Calculated properties

the reaction SiH3CH3* → SiH2CH3* + H* on Si-terminated NbSi2(10-12) precovered with 16.3 F per nm², 1.53 nm² cell
functional: rev-vdW-DF2
remark: the layer has a lower arrangement that the search missed; the surface itself rearranges; the layer rearranges into a higher form than its reference, and a lower one may exist; may include a further rebuilding of the surface
d(Si–H) at the transition state for the bond being cleaved: 2.05 Å
rigid-slab imaginary frequency at the first-order saddle point, given as a positive number: 386 cm-1
Q_ads^TS (Bader, net): -0.04 e
E_ZPE(TS) − E_ZPE(IS): -0.03 eV

the reaction SiH4* → SiH3* + H* on Si-terminated TaSi2(10-12) precovered with 7.9 CH3O per nm², 1.53 nm² cell
functional: rev-vdW-DF2
remark: the layer has a lower arrangement that the search missed; the surface itself rearranges; counts from the reactant's rearranged layer; the top may be too high, as its layer is in a higher form than the reactant's; the search may have missed a lower arrangement of the layer; may include a further rebuilding of the surface
d(Si–H) at the transition state for the bond being cleaved: 2.19 Å
rigid-slab imaginary frequency at the first-order saddle point, given as a positive number: 311 cm-1
Q_ads^TS (Bader, net): -0.83 e
E_ZPE(TS) − E_ZPE(IS): -0.03 eV

dissociation of adsorbed SiH2Cl2 into SiHCl2* and H* on Si-terminated CoSi2(111) bearing 3.4 acetylacetonate per nm², 1.49 nm² cell, acac: acetylacetonate
functional: rev-vdW-DF2
remark: the layer has a lower arrangement that the search missed; the surface itself rearranges; counts from the reactant's rearranged layer; the top may be too high, as its layer is in a higher form than the reactant's
d(Si–H) at the transition state for the bond being cleaved: 1.65 Å
rigid-slab imaginary frequency at the first-order saddle point, given as a positive number: 457 cm-1
Q_ads^TS (Bader, net): -0.44 e
E_ZPE(TS) − E_ZPE(IS): -0.13 eV

the reaction Si3H8* → SiH3SiHSiH3* + H* on Co/Si-terminated CoSi(100) precovered with 13.7 Si per nm², 1.17 nm² cell
functional: rev-vdW-DF2
d(Si–H) at the transition state for the bond being cleaved: 1.69 Å
rigid-slab imaginary frequency at the first-order saddle point, given as a positive number: 263 cm-1
Q_ads^TS (Bader, net): -0.27 e
E_ZPE(TS) − E_ZPE(IS): -0.08 eV